First-principles data

Task: estimate the LAK result for an O vacancy in a stack of amorphous Ta2O5 between TiN(001) electrodes (5.1 Å from the electrode's outer plane at interface 1, in the amorphous Ta2O5, at a site bonded to 3 Ta, 8.6×10¹³ per cm²) (remark: one site in one model; the oxide holds a little charge at the Fermi level; another charge is nearly as low).
Answer: charge state at the electrode's Fermi level 1 e

Task: estimate the r²SCAN result for oxygen vacancy in TiN(001)/m-HfO2(010)/TiN(001) stack with 7.5 extra O atoms per nm² (distance to the outermost electrode plane 9.2 Å, interface 2, in HfO2 (monoclinic), coordination 3 Hf, sheet density 9.4×10¹³ cm⁻²) (remark: one site in one model; another charge is nearly as low).
Answer: charge state at the electrode's Fermi level 1 e, number of Bader electrons that the electrode gains from the defect 0.34 and shortest distance across the vacancy, Hf-Hf 3.42 Å

Task: estimate the r²SCAN result for O interstitial in an Ru(0001)-electroded amorphous HfO2 stack (7.5 Å from the electrode's outer plane at interface 1, in the amorphous HfO2, 10.5×10¹³ per cm²) (remark: one site in one model; includes another atom's leaving its site).
Answer: charge state at the electrode's Fermi level -2 e, number of Bader electrons that the electrode gains from the defect -0.81, Bader charge of the O atom -1.32 e and length of the O atom's shortest bond, to Hf 2.01 Å

Task: estimate the HSE06 result for an O vacancy in a stack of orthorhombic Hf0.5Zr0.5O2 between TiN(111) electrodes (8.6 Å from the electrode's outer plane at interface 2, in the orthorhombic Hf0.5Zr0.5O2, at a site bonded to 2 Hf + 1 Zr, 6.3×10¹³ per cm²) (remark: one site in one model; includes a false magnetism of the electrode).
Answer: charge state at the electrode's Fermi level 0.00 e, number of Bader electrons that the electrode gains from the defect -0.01 and shortest distance across the vacancy, Zr-Hf 3.47 Å

Q: What does HSE06 give for Al on Hf's site in a stack of monoclinic HfO2(001) between Ti3AlC(001) electrodes (distance to the outermost electrode plane 8.5 Å, interface 2, in HfO2 (monoclinic), coordination 7 O, sheet density 7.5×10¹³ cm⁻²) (remark: one site in one model; run without spin)?
A: The charge state at the electrode's Fermi level is -1 e, the number of Bader electrons that the electrode gains from the defect is -0.13, the length of the Al atom's shortest bond, to O is 1.86 Å and the Bader charge of the Al atom is 2.59 e.

Task: estimate the LAK result for substitutional Al on the Zr site in the TiN(001)/m-ZrO2(010)/TiN(001) MIM stack, O-rich by 5.5 per nm² (distance to the outermost electrode plane 10.8 Å, interface 1, in ZrO2 (monoclinic), coordination 7 O, sheet density 9.2×10¹³ cm⁻²) (remark: one site in one model).
Answer: charge state at the electrode's Fermi level -1 e, number of Bader electrons that the electrode gains from the defect -0.38 and Bader charge of the Al atom 2.60 e

Q: What does r²SCAN give for an O vacancy in a stack of amorphous Al2O3 between Mo(110) electrodes with 6.2 more O per nm² (8.2 Å from the electrode's outer plane at interface 1, in the amorphous Al2O3, at a site bonded to 3 Al, 8.9×10¹³ per cm²) (remark: one site in one model; only metastable here)?
A: The charge state at the electrode's Fermi level is 0.00 e, the number of Bader electrons that the electrode gains from the defect is 0.00 and the shortest distance across the vacancy, Al-Al is 2.84 Å.

Q: What does r²SCAN give for V_O in an Pt(111)/m-HfO2(010)/Pt(111) stack (distance to the outermost electrode plane 9.7 Å, interface 1, in HfO2 (monoclinic), coordination 3 Hf, sheet density 9.4×10¹³ cm⁻²) (remark: one site in one model)?
A: The charge state at the electrode's Fermi level is 2 e, the number of Bader electrons that the electrode gains from the defect is 0.80 and the shortest distance across the vacancy, Hf-Hf is 3.63 Å.

Q: What does LAK give for an O vacancy in a stack of amorphous Al2O3 sandwiched between W(110) electrodes, with an excess of 6.2 O per nm² (3-fold Al-coordinated site in a-Al2O3, 7.9 Å from the electrode's outermost plane at interface 2, 8.8×10¹³ cm⁻²) (remark: one site in one model)?
A: The charge state at the electrode's Fermi level is 2 e.

Q: What does r²SCAN give for an O vacancy in a TaN(001)/monoclinic HfO2(001)/TaN(001) stack (distance to the outermost electrode plane 8.9 Å, interface 2, in HfO2 (monoclinic), coordination 3 Hf, sheet density 7.5×10¹³ cm⁻²) (remark: one site in one model)?
A: The charge state at the electrode's Fermi level is 0.00 e and the shortest distance across the vacancy, Hf-Hf is 3.30 Å.

Task: estimate the LAK result for the O vacancy in Mo(110)/m-HfO2(010)/Mo(110) with Δn_O = +5.6 nm⁻² (distance to the outermost electrode plane 7.3 Å, interface 1, in HfO2 (monoclinic), coordination 3 Hf, sheet density 9.4×10¹³ cm⁻²) (remark: one site in one model; another charge is nearly as low).
Answer: charge state at the electrode's Fermi level 1 e and number of Bader electrons that the electrode gains from the defect 0.40

Q: What does HSE06 give for substitutional La at the Al site in amorphous Al2O3 between two Ru(0001) electrodes (4-fold O-coordinated site in a-Al2O3, 8.9 Å from the electrode's outermost plane at interface 2, 10.5×10¹³ cm⁻²) (remark: one site in one model; the defect moves or rebonds away from this site; run without spin)?
A: The charge state at the electrode's Fermi level is 0.00 e, the number of Bader electrons that the electrode gains from the defect is 0.08, the length of the La atom's shortest bond, to O is 2.29 Å and the Bader charge of the La atom is 2.26 e.

Q: What does r²SCAN give for an oxygen vacancy in a TaN(001)/a-Al2O3/TaN(001) electrode stack (3-fold Al-coordinated site in a-Al2O3, 7.1 Å from the electrode's outermost plane at interface 1, 8.0×10¹³ cm⁻²) (remark: one site in one model)?
A: The charge state at the electrode's Fermi level is 0.00 e and the shortest distance across the vacancy, Al-Al is 2.75 Å.

Task: estimate the HSE06 result for interstitial H in a stack of amorphous HfO2 between W(110) electrodes with 6.2 more O per nm² (7.9 Å from the electrode's outer plane at interface 1, in the amorphous HfO2, 8.8×10¹³ per cm²) (remark: one site in one model).
Answer: charge state at the electrode's Fermi level -1 e, number of Bader electrons that the electrode gains from the defect -0.39, length of the H atom's shortest bond, to Hf 1.96 Å and Bader charge of the H atom -0.54 e

Task: estimate the LAK result for interstitial H in a stack of amorphous HfO2 and amorphous SiO2 between TiN(001) electrodes with 1.7 more O per nm² (10.4 Å from the electrode's outer plane at interface 2 (with the amorphous SiO2) and 0.5 Å from the boundary between the oxides, in the amorphous SiO2, 8.6×10¹³ per cm²) (remark: one site in one model; the charge is unsure).
Answer: charge state at the electrode's Fermi level -1 e

Q: What does LAK give for interstitial H in a stack of amorphous Al2O3 between TiN(001) electrodes (7.4 Å from the electrode's outer plane at interface 1, in the amorphous Al2O3, 8.6×10¹³ per cm²) (remark: one site in one model)?
A: The charge state at the electrode's Fermi level is -1 e, the number of Bader electrons that the electrode gains from the defect is -0.68 and the Bader charge of the H atom is -0.80 e.

Task: estimate the r²SCAN result for N on O's site in a stack of orthorhombic Hf0.5Zr0.5O2 between W(001) electrodes with 6.0 more O per nm² (9.1 Å from the electrode's outer plane at interface 2, in the orthorhombic Hf0.5Zr0.5O2, at a site bonded to 2 Hf + 1 Zr, 7.5×10¹³ per cm²) (remark: one site in one model).
Answer: charge state at the electrode's Fermi level -1 e, number of Bader electrons that the electrode gains from the defect -0.39, Bader charge of the N atom -1.71 e and length of the N atom's shortest bond, to Hf 2.04 Å

Q: What does HSE06 give for an O vacancy in a stack of amorphous SiO2 between Mo(110) electrodes with 1.8 more O per nm² (7.7 Å from the electrode's outer plane at interface 2, in the amorphous SiO2, at a site bonded to 2 Si, 8.9×10¹³ per cm²) (remark: one site in one model)?
A: The charge state at the electrode's Fermi level is 0.00 e, the number of Bader electrons that the electrode gains from the defect is -0.01 and the shortest distance across the vacancy, Si-Si is 2.41 Å.

Q: What does r²SCAN give for Al substituting for Si in a stack of amorphous SiO2 sandwiched between TaN(001) electrodes, with 4.0 nm⁻² of excess O (4-fold O-coordinated site in a-SiO2, 9.5 Å from the electrode's outermost plane at interface 1, 8.0×10¹³ cm⁻²) (remark: one site in one model; includes another atom's leaving its site)?
A: The charge state at the electrode's Fermi level is -1 e, the number of Bader electrons that the electrode gains from the defect is -0.45, the Bader charge of the Al atom is 2.62 e and the length of the Al atom's shortest bond, to O is 1.74 Å.

Q: What does r²SCAN give for an O vacancy in a stack of amorphous SiO2 sandwiched between W(110) electrodes, with an excess of 1.8 O per nm² (2-fold Si-coordinated site in a-SiO2, 9.8 Å from the electrode's outermost plane at interface 2, 8.8×10¹³ cm⁻²) (remark: one site in one model)?
A: The charge state at the electrode's Fermi level is 0.00 e, the number of Bader electrons that the electrode gains from the defect is 0.01 and the shortest distance across the vacancy, Si-Si is 2.35 Å.